Calculated properties

LDA gives BiAlO₃ in R32, No. 155 (in the InAlO₃ lattice) a theoretical band gap of 1.07 eV.
PBEsol predicts that ordered In₀.₂₅Ga₀.₇₅Se₀.₇₅S₀.₂₅ in P3m1, No. 156 has a theoretical band gap of 0.62 eV.
HSE06@PBE predicts that a 2D slab of Ga₆TeSe₂S₃ (uniaxial ε = +1.6% along the shortest lattice translation) (remark: doubtful) has an ionization potential of 6.49 eV.
PBE gives ordered W₀.₅Mo₁.₅N in Cm, No. 8 (under biaxial strain of -1.5% in the (001) plane) a theoretical band gap of 0.00 eV.
LDA predicts that LiNiAl2 in Fm-3m has a lowest optical phonon at the zone centre (negative if imaginary) of 225.2 cm⁻¹.
PET-OMat-S (machine-learned potential) gives ordered Al₀.₅Ga₀.₅P in P3m1, No. 156 a volume of 20.9 Å³ per atom.
PBEsol gives ScZnGaO₄ in R3m, No. 160 a theoretical band gap of 1.72 eV.
SevenNet-l3i5 (machine-learned potential) gives ordered Ge₀.₅Sn₀.₅O₂ in Cmmm, No. 65 (uniaxial strain ε = -1.5% along [010]) an energy relative to the unstrained cell of 2.829 meV/atom and a uniaxial stress, positive in tension of -5.578 GPa.
PBE gives Ba2SrHf3O9 in P-3m1 a mean electron mass of 0.48 electron masses.
PBE predicts that neodymium oxyselenide in P3̄m1, No. 164 (+2% equibiaxial strain in (0001), other strain components zero) has a mean distance to the nearest neighbour of 2.476 Å, a shortest distance from O to its first shell of neighbours of 2.317 Å and a longest distance from O to its first shell of neighbours of 2.428 Å.
r2SCAN+rVV10 gives WZrSe₄ in P3m1, No. 156 (in the WPtSe₄ lattice) a mean distance to the nearest neighbour of 2.600 Å and a mean distance from the Zr site to its 6 nearest neighbours of 2.639 Å.
GW (G₀W₀@PBE) gives hawleyite (cadmium monosulfide) (under biaxial strain of -1.5% in the (111) plane) a theoretical band gap of 1.78 eV. Measurements on unstrained CdS (sphalerite, F-43m) find a band gap of 2.42 eV (298 K).
PBE gives a 2D slab of VCrCl₆ (biaxially strained in plane by +3%) a theoretical band gap of 0.00 eV.
LDA predicts that h-BN in P63/mmc (started as P63/mmc) has an energy of formation of -1.55 eV per atom. In the lab, it shows a formation enthalpy of -252.5 kJ/mol (hexagonal, 298 K).
LDA gives a 2D slab of SnVS₂Se₂ (in the SnHfS₂Se₂ lattice) a theoretical band gap of 0.00 eV.
SevenNet-0 (machine-learned potential) predicts that a 2D slab of TiMo₂S₄Se₂ has an energy of formation of -0.94 eV per atom.